Crystal  System  Theory  Remark  Result
AlI2* → AlI* + I* step on the (001) face of Al/Cu-terminated η2-CuAl, indexed with b < c < a  -  optB88-vdW//rev-vdW-DF2  this method puts whole depositions too far uphill  reaction energy with each species adsorbed separately -0.18 eV
α-cristobalite SiO2(101) with 4.9 single silanols per nm²  reaction O-Al(NMe2)2* + H2O → O-Al(NMe2)(OH)* + HNMe2 (co-reactant's ligand exchange; following O-H* + Al(NMe2)3 → O-Al(NMe2)2* + HNMe2; the grafted Al is bonded to one O and one OH of the surface), 1.63 nm² cell  RPBE//r2SCAN+rVV10  not checked against measurements; other bonds change too  ΔE from infinitely separated reactants to infinitely separated products -2.57 eV
N2H4(a) → NH2NH(a) + H(a) on Ru(0001) precovered with 1.3 2,4-dimethylpentadienyl/nm²  1.59 nm² cell, dmpd: 2,4-dimethylpentadienyl  r2SCAN+rVV10//rev-vdW-DF2  not checked against measurements  reaction energy with each species adsorbed separately -0.80 eV
surface reaction HCHO_ads → CH2_ads + O_ads on Ir(111) with 2.9 × 10¹⁴ cm⁻² of preadsorbed PF3  cell cross-section 1.03 nm^2  r2SCAN+rVV10//rev-vdW-DF2  not checked against measurements; an adsorbed state may be short-lived  reaction energy with each species adsorbed separately -0.15 eV
reaction Zr(CH3C(CH2)CH3)Cp2Cl* → ZrCp2Cl* + CH3C(CH2)CH3* on Al-terminated D023-ZrAl3(110)  -  optB88-vdW//rev-vdW-DF2  this method puts whole depositions too far uphill  reaction energy with each species adsorbed separately -0.65 eV
formation of Al(CH2CHCH2)* and CH3CH(CH2)CH3* from Al(CH3CH(CH2)CH3)(CH2CHCH2)* on the NiAl(100) surface terminated by aluminum  -  RPBE//rev-vdW-DF2  this method puts whole depositions too far uphill  reaction energy with each species adsorbed separately 0.06 eV
formation of CH3* and OH* from CH3OH* on rhodium (111) precovered with PF3 at an areal density of 3.0 × 10¹⁴ cm⁻²  cell cross-section 1.01 nm^2  r2SCAN+rVV10//rev-vdW-DF2  not checked against measurements; the slab's lower magnetic state isn't used  reaction energy with each species adsorbed separately -0.28 eV
the reaction Ru(CH3C(CH)C(CH2)CH3)* → Ru* + CH3C(CH)C(CH2)CH3* on Al/Ru-terminated RuAl(110)  -  r2SCAN+rVV10//rev-vdW-DF2  this method puts whole depositions too far uphill; the slab's lower magnetic state isn't used  reaction energy with each species adsorbed separately 0.22 eV